Nb2InC MAX phase (P63/mmc), neutral Nb vacancy, 32-atom cell, from the pure elements
functional: r2SCAN+rVV10
remark: doubtful: it includes the strain energy of another functional's geometry
formation energy E_f: 3.13 eV

TlLaI (P-3m1, #164)
functional: rVV10
E_f: -1.07 eV/atom

ZnCa2SrO4 (Cmcm, #63), Ga atom occupying a Zn lattice site, 16.7% Ga doping
functional: r2SCAN+rVV10
theoretical max. energy gap near E_F: 3.465 eV
theoretical HOMO-LUMO energy gap ΔE_HL: 0.000 eV

CuHf2Ge (P21/m, #11), (010) surface, 11.2 Å thin film
functional: HSEsol
theoretical E_g: 0.00 eV